DFT results

When O interstitial in an O-enriched TiN(001)/a-HfO2/TiN(001) stack (+5.2 O/nm²) (at a depth of 2.3 Å into the electrode from interface 1, 8.6×10¹³ cm⁻²) is calculated with LAK (remark: one site in one model; the defect moves or rebonds away from this site), the Q_Bader(O) is -1.43 e. We ran r2SCAN+rVV10 on a neutral O atom on N's site in clean (10-10) surface of GaN strained in-plane by +3.0% (1.40 nm² surface cell) (remark: includes a rearrangement of the surface) and found that its Bader charge of the O atom (in the fourth atomic layer) is -1.34 e. When O at N's lattice site in an m-HfO2(001) stack between TaN(001) electrodes (4.3 Å deep in the electrode from interface 1, site with 6 Ta nearest neighbours, areal density 7.5×10¹³ cm⁻²) is calculated with LAK (remark: one site in one model; unstable Bader basins), the Q_Bader(O) is -1.44 e. When O on N's site in a stack of orthorhombic Hf0.5Zr0.5O2 between TiN(111) electrodes with 5.6 more O per nm² (1.1 Å inside the electrode from interface 1, at a site bonded to 6 Ti, 6.3×10¹³ per cm²) is calculated with HSE (remark: one site in one model; run without spin), the Q_Bader(O) is -1.50 e.